We ran r2SCAN meta-GGA on Ba3Mg4Au4 in I-43m and found that its Ba 5d PDOS at EF (states/eV/Ba atom) is 1.11 and its Au 5d PDOS at EF (states/eV/Au atom) is 0.041.
We ran r2SCAN meta-GGA on MnPt9Zn2 in P4/mmm and found that its Mn 3d PDOS at EF (states/eV/Mn atom) is 0.27, its Pt 5d PDOS at EF (states/eV/Pt atom) is 0.82 and its Zn 3d PDOS at EF (states/eV/Zn atom) is 0.013.